We ran r²SCAN on Ca3SiO [Imma] (-1.5% biaxial strain in the (010) plane) and found that its d_max from Si to its first coordination shell is 3.499 Å and its out-of-plane strain ε⊥ for the (010) orientation is 0.649 %.